{"formula": "Al2Fe7", "sg": "P-3m1", "case": "ε_biax = +2.4% in the (0001) plane", "xc": "PBEsol+DMFT", "long-time d-shell moment in the paramagnet (maximum over sites) [μB]": 2.358, "largest equal-time local magnetic moment of any d shell [μB]": 2.639}
{"formula": "CTi2", "sg": "P-3m1", "xc": "DFT-r2SCAN", "out-of-plane (c-axis) ρλ product [10⁻¹⁶ Ω m²]": 24.95}
{"formula": "SrCdCu4O6", "sg": "Pmm2", "case": "+1.2% biaxial strain in the (001) plane", "xc": "MACE-MPA-0 (machine-learned potential)", "E(ε) − E(0) [meV/atom]": 2.226, "average of the two in-plane principal stresses (tension taken as positive) [GPa]": 2.313}
{"formula": "Al3As2Sb", "sg": "P3m1", "case": "ε_biax = +2% in the (0001) plane", "xc": "PET-MAD-S 1.6 (machine-learned potential)", "E(ε) − E(0) [meV/atom]": 8.034, "average of the two in-plane principal stresses (tension taken as positive) [GPa]": 2.502}